We ran r²SCAN on BaCaAl4O8 (Imm2) and found that its splitting of the top two valence bands is 0.04 eV.
We ran r²SCAN on RbCsCl2F8 (I-4) and found that its splitting of the top two valence bands is 0.42 eV.